Simulation summary

DFT (r2SCAN) gives the (10-11) AgPt surface (R-3m) (7.2 Å film) a nearest-neighbor distance averaged over all atoms of 2.726 Å, a film thickness t from the outermost nuclear positions of 6.579 Å and a min. internuclear distance of 2.673 Å.

HISS predicts that NbCoTe2 (Cmce) has an electronic DOS in a window of about ±0.4 eV centered on the Fermi energy of 0.427 states/eV per atom.

GAM predicts that BaCuAs (Cmcm) has an electronic DOS in a window of about ±0.4 eV centered on the Fermi energy of 0.167 states/eV per atom.

r2SCAN+rVV10 gives the (11-20) Cu2ScYO4 surface (P-3m1) (5.0 Å film) an E_vac − E_CBM of 1.83 eV.